Calculated properties

## hexagonal hafnium ditelluride (HfTe2) (P6_3/mmc, no. 194)
PBEsol0 results
calculated band gap: 0.00 eV

## trigonal GaIn2N2Sb (P3m1, no. 156)
SevenNet-l3i5 (machine-learned potential) results
energy of formation: 0.07 eV per atom

## tetragonal GaPb2SbO6 (P4/mmm, no. 123), +2.25% strain along [110], no Poisson relaxation
SevenNet-l3i5 (machine-learned potential) results
energy relative to the unstrained cell: 5.407 meV/atom
uniaxial stress, positive in tension: 5.781 GPa

## orthorhombic ordered Mg0.75Zn0.25O (Pmm2, no. 25)
GGA-PBEsol results
lattice constant a: 3.492 Å
lattice constant b: 4.231 Å
lattice constant c: 6.024 Å
density: 3.774 g/cm³
mean distance to the nearest neighbour: 2.007 Å